Computed values

Task: estimate the LAK on r2SCAN geometries result for an O atom (bonded to 2 Ga and 1 Zn; 3.13 Å from the defect) at an O vacancy (charge +2; the missing O was bonded to 2 In and 1 Ga; nearest metals Ga at 1.7 Å, In at 2.5 Å, In at 2.7 Å, Zn at 3.1 Å and In at 3.4 Å) in low-density a-InGaZnO4 (ρ = 4.75 g/cm³) (remark: such values missed their lab check; a learned potential made the glass; the sign means little, as η is near 1).
Answer: ¹⁷O NMR quadrupolar coupling parameter C_Q 5.07 MHz

Task: estimate the r2SCAN on r2SCAN+rVV10 geometries result for a surface O atom (bonded to 3 Al, and to Ta of the adsorbate; 1.7 Å below the adsorbate-free surface's top heavy atom) beside intact adsorbed TaF5 on amorphous Al2O3 surface with OH at an areal density of 7.2 nm⁻² (surface coverage 0.90 nm⁻²) (remark: one small patch, and a learned potential made the glass; the surface is metastable, as it has a lower form; a bond of the surface opens).
Answer: Bader atomic charge q(O) in the electronic ground state -1.56 e and Q_Bader of O (final state, incl. core-hole charge) -0.92 e

Q: What does rev-vdW-DF2//r2SCAN+rVV10 give for atomic N adsorbed on amorphous SiO2 with 4.1 Si-CH3 per nm² (coverage 0.69 per nm², reacted: CH3N (with CH3 from the surface, on Si)) (remark: not checked against measurements; one small patch, and a learned potential made the glass; other products may be lower)?
A: The reaction energy for chemisorption from the gas, with reaction at the surface (negative = exothermic) is -3.85 eV.

Task: estimate the r2SCAN on r2SCAN+rVV10 geometries result for 2H-WS2 (P63/mmc) doped on the W site to Nb/(Nb + W) = 12.5% (2.3×10²¹ cm⁻³) (bulk layered material, ordered neutral dopants, lattice constants fixed at pristine r2SCAN+rVV10 values, SOC neglected) (remark: not checked against measurements).
Answer: cell volume times rms matrix element of the dopant potential between valence states separated by 1.14 Å⁻¹ and lying 0.96 eV from the band edge 80 eV Å³

Task: estimate the PBE0-D3(BJ)//ωB97X-D3(BJ) result for the gas-phase dissociation Si(vinyl)3 → Si(vinyl)2 + C2H3 (remark: not checked against measurements).
Answer: D_0 3.13 eV

Task: estimate the r2SCAN on r2SCAN+rVV10 geometries result for an S atom (bonded to 4 F, and to 2 Si of the surface) of intact adsorbed SF4 on clean Si(100)-p(2×2) with buckled dimers (surface coverage 0.85 nm⁻²) (remark: at best metastable, as a reacted form is lower; less sure, as electrons probably drifted into a level that the hole pulls down).
Answer: Q_Bader of S (final state, incl. core-hole charge) 1.17 e and screening electrons gained by the adsorbate with the core hole (Bader count, which overstates charge transfer) 0.66

Q: What does HSE06-D3(BJ)//r2SCAN+rVV10 give for the ligand transfer F* + Si(CH3)4 → CH3* + SiF(CH3)3, which hands CH3 to a top In atom (originally bonded to 3 O and 3 F) on surface-fluorinated bixbyite In2O3(111) (F coverage: 3.4 atoms/nm²) (simulation cell with a 1.78 nm² cross-section parallel to the surface) (remark: r2SCAN+rVV10 missed its lab check on barriers)?
A: The forward activation barrier starting from the adsorbed reactant is 1.64 eV, the energy of the TS referenced to the separated reactants is 1.18 eV, the backward barrier from the adsorbed product state is 1.58 eV and the highest overall barrier between any state and a later state, with the desorption step counted is 1.64 eV.

Task: estimate the ωB97M-V/SMD//B3LYP-D4 result for the combined attack of HF and H3O⁺ in water that cleaves the Ti–N bond of the oxidized titanium nitride surface model Ti(OH)3-NH2 (3 additional explicit water molecules, 1 M preassociated etchant, incoming ligand binds to the metal first) (remark: this method missed its lab check; the metal has fewer neighbors than in many solids, so may react far more easily than its film; the metal may hold too few waters; ωB97M-V's barriers on metals are below measured ones).
Answer: gas-phase electronic energy component of the Gibbs free energy of activation at 25 °C 54.8 kJ mol⁻¹, contribution of implicit solvation to the free energy of activation at 25 °C -6.7 kJ mol⁻¹, ΔZPE‡ at 25 °C -5.2 kJ mol⁻¹, thermal enthalpy contribution to the Gibbs free energy of activation at 25 °C -1.1 kJ mol⁻¹ and entropic barrier −TΔS‡ at 25 °C 1.5 kJ mol⁻¹

Task: estimate the HSE06 ΔSCF on r2SCAN+rVV10 geometries result for a surface O atom (bonded to H and 2 Hf, and to Si of the adsorbate; 1.8 Å below the adsorbate-free surface's top heavy atom) beside intact adsorbed Si(OEt)4 on amorphous HfO2 surface with OH at an areal density of 6.7 nm⁻² (surface coverage 0.84 nm⁻²) (remark: its lab check passed, but had no case like this; one small patch, and a learned potential made the glass; a bond of the surface opens).
Answer: O 1s XPS binding energy referred to the vacuum level of the surface before adsorption and calibrated to a single measured peak 537.28 eV and O 1s chemical shift referenced to the substrate's own O 1s line 2.93 eV

Task: estimate the r2SCAN+rVV10//rev-vdW-DF2 result for the reaction Ru(EtCp)2* → Ru(cyclo[C(CH2CH3)CCHCHCH])(EtCp)* + H* on Ru(10-15) (remark: the same calculation in rev-vdW-DF2 missed its lab check; the barrier may be too low, as DFT didn't follow the whole path).
Answer: forward barrier Ea,fwd, referenced to the adsorbed reactant 0.62 eV and transition-state energy relative to the gas-phase reactant -3.02 eV

Q: What does LDA give for antipolar Pbca-ZrO2 with 6.25% of the host cations replaced by titanium (lattice-matched to the polar phase's (111) plane under +2% biaxial strain, own minimum-energy orientation, cation disorder from a single Zr30Ti2O64 SQS) (remark: not checked against measurements)?
A: The energy difference from the polar Pca2_1 film, E − E_film(Pca2_1) is 4.3 meV per formula unit.

Q: What does r2SCAN+rVV10 give for HBr-treated TiO2 anatase (101) (bare before treatment, 1.7 HBr/nm² adsorbed) (simulation cell with a 1.16 nm² cross-section parallel to the surface)?
A: The mean Bader charge before modification of surface Ti bonded to 1 Br of the added atoms is 2.30 e, the mean atoms-in-molecules (AIM) Bader charge after the modification for surface Ti having 1 added Br in its coordination shell is 2.31 e, the average initial length of the Ti–O back bonds left unbroken by the modification, for surface Ti atoms that bond to 1 added Br is 1.912 Å and the mean bond distance from surface Ti carrying 1 added Br to its back-bonded O neighbors, intact bonds, after modification is 1.967 Å.

Q: What does r2SCAN molecular dynamics give for one impact of a neutral 25 eV He atom on bare W(100) (incident along the normal, on a line that passes 1.29 Å from W at the top and 1.64 Å from W at the top, slab at 0 K, depths below the host's highest atom, negative above it) (remark: one trajectory, not a mean)?
A: The lattice kinetic energy of the slab at time 0.4 fs is 0.00 eV, the lattice kinetic energy of the slab at time 2.3 fs is 0.00 eV, the lattice kinetic energy of the slab at time 4.1 fs is 0.00 eV, the lattice kinetic energy of the slab at time 6 fs is 0.00 eV, the lattice kinetic energy of the slab at time 8 fs is 0.01 eV and the lattice kinetic energy of the slab at time 10.2 fs is 0.07 eV.

Task: estimate the r2SCAN-D4/SMD//B3LYP-D4 result for the aqueous oxidation of the Si-Si bond of SiH(GeH3)2-SiH3 (a cluster model of SiGe) by HO2⁻ (3 additional explicit waters, etchant concentration 1 mol L⁻¹, via a stepwise oxidation mechanism, not the lowest route located) (remark: this method missed its lab check).
Answer: Δ‡G at 25 °C (greatest increase from the reactants or any preceding local minimum) 33.6 kJ mol⁻¹

Q: What does RPBE//rev-vdW-DF2 give for the Al(C2H5)2(acac) fragment on mixed-terminated (Al/Sc) Al3Sc(111) (acac: acetylacetonate) (remark: the same calculation in rev-vdW-DF2 missed its lab check)?
A: The ΔE_ads (negative for stable adsorption) is 0.81 eV and the formation energy (reference phases: Al(s), CH4(g), H2O(g), H2(g)) is 8.53 eV.

Task: estimate the r2SCAN+rVV10 result for a magnesium film strained to the in-plane lattice constant of bare MgO(100).
Answer: biaxial misfit strain relative to fcc (100) at equal atomic volume (tensile positive) -6.3 %

Task: estimate the r2SCAN ΔSCF on r2SCAN+rVV10 geometries result for an F atom (in C5H2F5O2; bonded to C; one of 4 alike) of reacted hexafluoroacetylacetone (enol) (split into C5H2F5O2 (on Ti) and F (on Ti)) on clean (100) surface of TiN (surface coverage 0.86 nm⁻²) (remark: its lab check passed, but had no case like this; other products may be lower).
Answer: F 1s core-level binding energy relative to EF (calibrated against one experimental peak) 689.02 eV

Task: estimate the ωB97M-V//PBE0-D3(BJ) result for the gas-phase reaction SiO → O + Si (remark: not checked against measurements).
Answer: enthalpy of reaction at 298 K 800.7 kJ mol⁻¹

Task: estimate the r2SCAN+rVV10//rev-vdW-DF2 result for atomic B adsorbed on Si-terminated TaSi2(10-12) (remark: the same calculation in rev-vdW-DF2 missed its lab check).
Answer: ΔE_form (ref. BH3(g) and H2(g)) -0.97 eV

Task: estimate the harmonic transition-state theory on r2SCAN+rVV10//rev-vdW-DF2 result for the reaction CH3CHCHCCH* → CH3CCHCCH* + H* on Mo(321) (remark: the same calculation in rev-vdW-DF2 missed its lab check on barriers).
Answer: lg(k_fwd/s⁻¹) at 200 °C 9.6, lg(k_fwd/s⁻¹) at 300 °C 10.3, lg(k_fwd/s⁻¹) at 400 °C 10.8, log10(k_rev/s⁻¹) at 300 °C, per site at unit coverages 2.9 and log₁₀ of the surface reaction probability per collision from the gas phase at 300 °C 0.0

Task: estimate the binary-encounter-Bethe (BEB) theory on Hartree-Fock orbitals with an ωB97M-V threshold result for gaseous TaCl4(OSiH3) (name: tetrachloro(siloxo)tantalum) (remark: not checked against measurements; Hartree-Fock's electronic state may differ from DFT's).
Answer: total electron-impact ionization cross section Q_ion(100 eV) 19.7 Å², total electron-impact ionization cross section Q_ion(200 eV) 15.5 Å², total electron-impact ionization cross section Q_ion(500 eV) 9.05 Å² and total electron-impact ionization cross section Q_ion(1000 eV) 5.47 Å²

Q: What does binary-encounter-Bethe (BEB) theory on Hartree-Fock orbitals with an ωB97M-V threshold give for gaseous ZnMe(CH2Ph) (name: (benzyl)(methyl)zinc) (remark: not checked against measurements)?
A: The total electron-impact ionization cross section Q_ion(50 eV) is 19.9 Å², the total electron-impact ionization cross section Q_ion(70 eV) is 21.0 Å², the total electron-impact ionization cross section Q_ion(100 eV) is 20.5 Å², the total electron-impact ionization cross section Q_ion(200 eV) is 16.5 Å², the total electron-impact ionization cross section Q_ion(500 eV) is 9.95 Å² and the total electron-impact ionization cross section Q_ion(1000 eV) is 6.15 Å².

Q: What does PBEsol give for the tetragonal polymorph of Hf0.5Zr0.5O2 (P42/nmc) with tin replacing 37.5% of the host cations (cell and ions relaxed to zero stress, single Sn12Hf10Zr10O64 SQS cell) (remark: not checked against measurements; the cell is held, and may deform if free)?
A: The ε∞ (mean) is 5.16.

Task: estimate the r²SCAN result for an unsupported nanowire of diameter 0.47 nm with its axis along [001], made of nickel monosilicide (Pnma, no. 62) (Ni4Si4 per period, 8 atoms in total) (remark: magnetic here, unlike the bulk, perhaps spuriously).
Answer: maximum atomic magnetic moment 0.55 Bohr magnetons, min. on-site moment μ_min (negative if antiparallel to μ_max) 0.00 Bohr magnetons and signed sum of atomic magnetic moments in the 8-atom cell 1.96 Bohr magnetons

Task: estimate the CCSD(T)//ωB97X-D3(BJ) result for the gas-phase dissociative ionization e⁻ + S(OH)(OEt) → S(OEt)⁺ + OH + 2 e⁻ (remark: not checked against measurements).
Answer: 0 K thermochemical limit for the reaction 11.80 eV

Q: What does RPBE on rescaled r2SCAN geometries give for the bound B–vacancy pair, with the vacancy on the Si site, in titanium disilicide (Fddd, no. 70) (boron with 3 Si and 3 Ti in its coordination shell) (remark: not checked against measurements)?
A: The vacancy trapping energy of interstitial boron neglecting zero-point energy (positive when trapping is favorable) is 1.20 eV and the trapping energy of interstitial boron at the vacancy (positive if trapping is favourable, including r2SCAN zero-point energy) is 1.22 eV.

Q: What does r2SCAN+rVV10 give for the removal of one surface atom as MgF2(g) on initially clean MgO(100) with 8.5 adsorbed HF molecules per nm² (simulation cell with a 1.41 nm² cross-section parallel to the surface) (remark: not checked against measurements; a rebuilt layer, which a real surface needn't reach; an upper bound)?
A: The energy of removal at the most favourable site found, using surface ligands where any are needed is 5.70 eV.

Task: estimate the ωB97M-V/C-PCM//B3LYP-D4 result for the etch reaction in which H3PO4 in water breaks the Zn-O bond of Zn(OH)(H2O)2-OGa(OH)2(H2O) (a cluster mimicking IGZO, ITO or another oxide of In, Ga, Zn or Sn) (explicit solvation by 3 further H2O, 1 mol dm⁻³ etchant, mechanism in which the metal first coordinates the new ligand) (remark: this method missed its lab check; the metal has fewer neighbors than in many solids, so may react far more easily than its film; the metal may hold too few waters; ωB97M-V's barriers on metals are below measured ones; forms with a further bridge, which can be much lower, were left out).
Answer: Δ‡G at 25 °C (greatest increase from the reactants or any preceding local minimum) 20.7 kJ mol⁻¹ and log10 of the Eyring rate constant per bond (s⁻¹) at 25 °C and 1 M etchant 9.2

Task: estimate the LDA on r2SCAN+rVV10 geometries result for the Pt(111)/wz-Al0.67Sc0.33N(0001)/Pt(111) heterostructure under short-circuit conditions (8 cation planes thick, ordered alloy with zigzag chains of the rarer cation, at +2% biaxial strain, fcc Pt strained to fit the film, abrupt single-domain model) (remark: the same calculation in HSE06 missed its lab check).
Answer: Φn (P pointing away from the interface) 1.27 eV, electron barrier height for polarization directed toward the interface 1.35 eV, hole barrier Φh at the interface with negative bound polarization charge 0.99 eV and hole Schottky barrier height with polarization pointing toward the interface 0.91 eV

Task: estimate the r2SCAN+rVV10 result for a free-standing ZrO2 slab (parent phase: monoclinic P21/c, orientation: (110), cation layers: 8) (1 O_ads (peroxide)/39 Å² on each face) (remark: not checked against measurements).
Answer: average cation Bader charge in cation layer 1 from the surface (averaged over both surfaces) 2.62 e, average cation Bader charge in cation layer 2 from the surface (averaged over both surfaces) 2.66 e, average cation Bader charge in cation layer 3 from the surface (averaged over both surfaces) 2.67 e and average cation Bader charge in cation layer 4 from the surface (averaged over both surfaces) 2.67 e

Q: What does RPBE on rescaled rev-vdW-DF2 geometries give for one F-for-Al substitution 5.4 Å deep in Al3Ti(110) with Al termination (optimized geometry has F off its nominal site) (remark: the same calculation in rev-vdW-DF2 missed its lab check on pure metals)?
A: The E_sub (F from HF(g) − ½H2(g), Al to Al(s)) is 2.43 eV.

Q: What does optB88-vdW//rev-vdW-DF2 give for the reaction Ir(MeCp)(chd)* + O* → Ir(cyclo[CH2CHCHCHCHCH])(MeCp)* + OH* on Ir(111) precovered with 7.4 O per nm² (1.61 nm² cell, chd: 1,3-cyclohexadiene) (remark: the same calculation in rev-vdW-DF2 missed its lab check on clean surfaces' barriers; the barrier may be too high, as the path starts above the reactants' lowest state; the clean surface's cell may differ in width)?
A: The transition-state energy relative to that on the clean surface, both referenced to the gas phase is 0.24 eV.